DFT results

BeCdSeTe [No. 25], uniaxial [001] strain of +0.5% by GLLB-SC -> computed direct band gap 1.841 eV
B2GaInSb4 [No. 38] by DFT-PBEsol -> lowest zone-centre optic mode frequency (negative when imaginary) 16.75 cm⁻¹